An O atom (in a molecule with no bond to the surface; bonded to C and Si; one of 2 alike) of intact adsorbed (3-aminopropyl)triethoxysilane on silanol-terminated SiO2 (α-cristobalite, (101) face) with 4.9 single ≡Si–OH sites per nm² (coverage = 0.61/nm2) was studied in r2SCAN+rVV10, where its O-C bond distance equals 1.43 angstrom, its O-Si bond distance equals 1.63 angstrom and its vertical offset Δz from the highest non-H atom of the pre-adsorption surface equals 2.7 angstrom.